Computed values

r²SCAN+SOC predicts that a (110)-oriented surface of Nb4Pt3Rh [#123] (5.9 Å film) has a vacuum work function of 4.51 eV.